crystal; space group; functional; remark; E_form [eV/atom]
monoclinic FeRuGa; No. 8; DFT-r2SCAN; "not the ground state; doubtful: it includes the strain energy of another functional's geometry"; -0.12
cubic LiVIrAl; No. 216; DFT (LDA); -; -0.62
In2Ga2PSb3; P-4m2; DFT-r2SCAN; -; -0.24
hexagonal ZrCuSi; No. 194; optB86b-vdW; doubtful: it includes the strain energy of another functional's geometry; -0.64
MnTiF6; R-3; BLYP; doubtful: it includes the strain energy of another functional's geometry; -3.18
tetragonal CaZr2Mo; No. 123; WC; doubtful: it includes the strain energy of another functional's geometry; 0.14
orthorhombic Ca2CeIr; No. 63; DFT-PBEsol; -; -0.25
monoclinic La6Bi3PSe2; No. 12; DFT-HSE06; -; -1.68
monoclinic CsTlIn2ICl3; No. 8; DFT (LDA); doubtful: it includes the strain energy of another functional's geometry; -1.11
MgAg2MoSe4; I-4; PET-OMat-S (machine-learned potential); not the ground state; -0.34
Ti3ReSe8; P-3m1; rev-vdW-DF2; -; -0.86
Cu4TeSeS6; P1; WC; doubtful: it includes the strain energy of another functional's geometry; -0.11
MgSn2ZnO4; Imm2; r2SCAN+D3(BJ); -; -1.64
triclinic C7H7BrO4; No. 2; DFT (LDA); doubtful: it includes the strain energy of another functional's geometry; -0.63
orthorhombic Sc10Sb3As5Te2; No. 38; MACE-MPA-0 (machine-learned potential); -; -1.18
trigonal Hf4ZrSe8Te2; No. 156; rev-vdW-DF2; -; -1.25
monoclinic Nb2MoAl7Co; No. 8; r2SCAN+rVV10; -; -0.28
tetragonal SrPbSe2; No. 123; DFT-r2SCAN; -; -1.53
tetragonal La2RhIn4Pb2; No. 139; DFT-r2SCAN; -; -0.64
Fe5Sn2Si; Cmmm; BEEF-vdW; "not the ground state; doubtful: it includes the strain energy of another functional's geometry"; 0.16
RbPbP; P63mc; rSCAN; doubtful: it includes the strain energy of another functional's geometry; -0.38
tetragonal LaNiAs2; No. 129; optB88-vdW; doubtful: it includes the strain energy of another functional's geometry; -0.88
hexagonal HfPo; No. 194; DFT-HSE06; doubtful: it includes the strain energy of another functional's geometry; -0.25
rhombohedral Hf6NO; No. 148; BLYP; doubtful: it includes the strain energy of another functional's geometry; -1.11